First-principles data

## K2Pt4GaAl (space group I-4)
r²SCAN results
ΔH_f: -0.09 eV atom⁻¹

## CaFeO2 (space group P-421m)
r2SCAN+U results
ΔH_f: -2.35 eV atom⁻¹

## InGeTe3 (space group P-31m)
r2SCAN+rVV10 results
ΔH_f: -0.27 eV atom⁻¹

## CoGaAl (space group Cmcm)
r²SCAN results
ΔH_f: -0.31 eV atom⁻¹

## Lu2CuO4 (space group I4/mmm)
HSE06 results
ΔH_f: -2.73 eV atom⁻¹

## W2NiCu (space group P1)
r²SCAN results
ΔH_f: 0.03 eV atom⁻¹

## NaGaH4 (space group I41/amd)
r2SCANh results
ΔH_f: -0.16 eV atom⁻¹

## IrAsS3 (space group P1)
r2SCAN+rVV10 results
ΔH_f: -0.38 eV atom⁻¹

## Al3C2 (space group R-3m), no spin
r²SCAN results
ΔH_f: -0.17 eV atom⁻¹

## SbAsTe2Se (space group C2/m)
r2SCAN+rVV10 results
ΔH_f: -0.11 eV atom⁻¹

## ZrSnGe (space group Cmcm)
r²SCAN results
ΔH_f: -0.47 eV atom⁻¹

## Cu4AuPO4 (space group P-1)
r2SCAN+rVV10 results
ΔH_f: -1.09 eV atom⁻¹